Task: estimate the r2SCAN on HSE06 geometries result for an As-on-Ga antisite defect paired with a Ga vacancy (As$_{\mathrm{Ga}}$–V$_{\mathrm{Ga}}$) in zinc-blende GaAs (space group F-43m, #216) (charge 0, spin 1/2, about C1 symmetry, nucleus: As with 3 Ga at 2.41 to 2.45 Å, 3.67 Å from the atom with the most spin) (remark: probably depends on the cell's size).
Answer: eQV_zz/h at the ⁷⁵As nucleus -47.5 MHz and local spin population from Voronoi analysis 0.055 electrons